Q: What does hybrid DFT (HSE06) give for monoclinic MgAu$_2$Sn (Pm, No. 6)?
A: The D(E) averaged from about 0.2 eV below to about 0.2 eV above E$_F$ is 0.281 states/eV per atom and the mean Fermi velocity ⟨v$_F$⟩ is 9.850 10⁵ m/s.

Q: What does PBEsol+SOC give for FeCu2Zn4 (I4/mmm)?
A: The D(E) averaged from about 0.2 eV below to about 0.2 eV above E$_F$ is 0.605 states/eV per atom, the max. atomic spin moment m$_s$ is 2.200 Bohr magnetons and the largest absolute orbital contribution to an atom's magnetic moment is 0.087 Bohr magnetons.

Task: estimate the hybrid DFT (HSE06) result for Nb2GaC (R3m).
Answer: D(E) averaged from about 0.2 eV below to about 0.2 eV above E$_F$ 0.332 states/eV per atom and mean Fermi velocity ⟨v$_F$⟩ 5.742 10⁵ m/s

Q: What does DFT (PBEsol) give for trigonal diiron silicide (P-3m1, No. 164)?
A: The D(E) averaged from about 0.2 eV below to about 0.2 eV above E$_F$ is 0.572 states/eV per atom, the DOS spin polarization near E$_F$ is 54.59 % and the max. atomic spin moment m$_s$ is 2.552 Bohr magnetons.

Q: What does WC give for trigonal InPt$_2$Te$_3$ (P-3m1, No. 164)?
A: The D(E) averaged from about 0.2 eV below to about 0.2 eV above E$_F$ is 0.417 states/eV per atom.

Task: estimate the mBEEF result for Hf2ZrSe4Te2 (P3m1) (at 3 GPa).
Answer: D(E) averaged from about 0.2 eV below to about 0.2 eV above E$_F$ 0.185 states/eV per atom

Task: estimate the hybrid DFT (HSE06) result for TiRuIrPt (Pmmm).
Answer: D(E) averaged from about 0.2 eV below to about 0.2 eV above E$_F$ 0.516 states/eV per atom and mean Fermi velocity ⟨v$_F$⟩ 5.671 10⁵ m/s

Task: estimate the r²SCAN+rVV10 result for cubic Ir$_2$AlSi (Fm-3m, No. 225).
Answer: D(E) averaged from about 0.2 eV below to about 0.2 eV above E$_F$ 1.014 states/eV per atom and mean Fermi velocity ⟨v$_F$⟩ 2.806 10⁵ m/s

Q: What does HSEsol give for Pd5GaP (P4/mmm)?
A: The D(E) averaged from about 0.2 eV below to about 0.2 eV above E$_F$ is 0.109 states/eV per atom.

Task: estimate the DFT (r2SCAN) result for tetragonal Ga$_4$Si (I4/m, No. 87).
Answer: D(E) averaged from about 0.2 eV below to about 0.2 eV above E$_F$ 0.376 states/eV per atom, direction-averaged Drude plasma frequency 12.42 eV, Drude ħω_p (ab-plane component) 12.80 eV, bare c-axis plasma frequency ω$_p$,c 11.61 eV, orientation-averaged ρλ product 5.456 10⁻¹⁶ Ω m² and ab-plane ρ × λ 5.168 10⁻¹⁶ Ω m²

Task: estimate the TASK result for monoclinic Zr$_2$Mo (C2/m, No. 12).
Answer: D(E) averaged from about 0.2 eV below to about 0.2 eV above E$_F$ 1.224 states/eV per atom and mean Fermi velocity ⟨v$_F$⟩ 3.538 10⁵ m/s

Q: What does hybrid DFT (HSE06) give for tetragonal SrPtGe$_3$ (I4mm, No. 107)?
A: The D(E) averaged from about 0.2 eV below to about 0.2 eV above E$_F$ is 0.286 states/eV per atom.

Q: What does WC give for CrB-type YGe (biaxially strained by +1.6% in the (001) plane)?
A: The D(E) averaged from about 0.2 eV below to about 0.2 eV above E$_F$ is 0.503 states/eV per atom and the mean Fermi velocity ⟨v$_F$⟩ is 4.546 10⁵ m/s.

Q: What does HSEsol give for rhombohedral Ba$_2$Mg$_3$Si (R-3m, No. 166)?
A: The D(E) averaged from about 0.2 eV below to about 0.2 eV above E$_F$ is 0.537 states/eV per atom, the Hill shear modulus is 21.67 GPa, the Young's modulus (Voigt–Reuss–Hill average) is 53.10 GPa, the elastic stiffness constant C$_{11}$ is 63.55 GPa, the elastic stiffness constant C$_{12}$ is 22.46 GPa and the elastic stiffness constant C$_{13}$ is 15.44 GPa.

Task: estimate the DFT (r2SCAN) result for Ni2Zn2Ge (P-3m1) (remark: doubtful: the average over energy may be far from the value at the Fermi level itself, and can even change the other way).
Answer: D(E) averaged from about 0.2 eV below to about 0.2 eV above E$_F$ 0.419 states/eV per atom

Task: estimate the r²SCAN+D3(BJ) result for tetragonal VIr$_2$Zn (P4/mmm, No. 123) (at p = 2 GPa).
Answer: D(E) averaged from about 0.2 eV below to about 0.2 eV above E$_F$ 0.709 states/eV per atom and mean Fermi velocity ⟨v$_F$⟩ 5.155 10⁵ m/s